Simulation summary

At the SevenNet-l3i5 (machine-learned potential) level, GaPtSi (P4/nmm) shows a V/N of 17.1 A^3/atom.
According to SevenNet-0 (machine-learned potential), AlGaNb$_{2}$Ta$_{2}$ (P$\bar{3}$m1) (2 + 2 superlattice) has a formation enthalpy of -0.23 eV per atom.